Computed values

formula & symmetry & functional & remark & result \\
\hline
CuP5Sn3Zn & P1 & r²SCAN+rVV10 & - & mean mass of the heavier carrier 0.33 mₑ \\
rock-salt HfN & - & r²SCAN, for the best-conducting or the mean polarisation & - & energy of the lowest plasmon for the best-conducting or the mean polarisation 3.57 eV \\
Ca3Ga2N4 & C2/c & G₀W₀@r²SCAN (with r²SCAN's spin-orbit coupling added) & - & calculated least direct gap by G0W0 with spin-orbit coupling 3.48 eV; calculated excess of the least direct gap over the band gap by G0W0 with spin-orbit coupling 0.00 eV \\
Cu2Se3Tl3 & P4mm & r2SCAN & - & density 8.24 g/cm³; energy above competing phases 45 meV/atom; cohesive energy 3.03 eV/atom; states at Fermi level 0.31 per eV per atom \\
AsBa2Mg2NaSb2 & P6_3/mmc & r2SCAN & - & volume 31.8 Å³/atom \\
AuCu5S4 & P-4 & r2SCAN & - & energy of formation -0.18 eV/atom \\
Bi5Hf2Ni2 & R3m & r2SCAN & - & calculated band gap 0.00 eV \\
Br3I2Li5 & C2/m & r²SCAN+D4 & without LO-TO splitting & top optical phonon 318 cm-1 \\
ScHfN2 & R-3m & PBEsol & - & calculated band gap 0.00 eV \\
BKN2Na2 & I4/mmm & HSE06 & - & energy of formation -0.51 eV/atom \\
IO4TaTi & Pmm2 & r²SCAN+rVV10 & - & energy of formation -2.65 eV/atom \\
AgTe2TlZn & I-4m2 & r²SCAN+rVV10 & - & net moment 0.00 μB/atom \\